DFT-r2SCAN run on orthorhombic Ga₂ZnNiLa (#44) finished: mean Bader atomic volume of lanthanum = 21.9 Å^3, mean Bader atomic volume of nickel = 16.8 Å^3, mean Bader atomic volume of zinc = 16.4 Å^3, mean Bader atomic volume of gallium = 18.9 Å^3
DFT-r2SCAN run on monoclinic Ag₇Pd₅ (#12) finished: spectral reflectance R(λ) at 450 nm = 52 %, spectral reflectance R(λ) at 550 nm = 57 %, spectral reflectance R(λ) at 633 nm = 59 %, spectral reflectance R(λ) at 650 nm = 59 %
r2SCAN+rVV10 run on monoclinic Ag₂BaSiTe₂S₂ (#5) finished: mean Bader atomic volume of silver = 22.3 Å^3, mean Bader atomic volume of barium = 27.9 Å^3, mean Bader atomic volume of silicon = 9.8 Å^3, mean Bader atomic volume of tellurium = 37.9 Å^3, mean Bader atomic volume of sulfur = 28.5 Å^3
DFT-HSE06 run on monoclinic BiTbI₆ (#5) (remark: 4f levels left out) finished: calculated minimum direct band gap = 3.67 eV
DFT-r2SCAN run on orthorhombic AlZn₂Ti₂ (#65) finished: volume-normalised absorption cross-section of a small spherical particle in water over 400–700 nm = 17 μm²/μm³, volume-normalised absorption cross-section of a small spherical particle in water over 700–1350 nm = 5.2 μm²/μm³
r2SCAN+rVV10 run on rhombohedral ULa₃K₃Te₈ (#166) finished: saturation magnetic polarisation Js = 0.039 T
DFT-HSE06 run on monoclinic SnGa₄Te₇ (#7) finished: calculated E_gap = 1.69 eV
DFT-r2SCAN run on monoclinic Ag₂YSbSe₄ (#10) finished: bulk elastic modulus = 62 GPa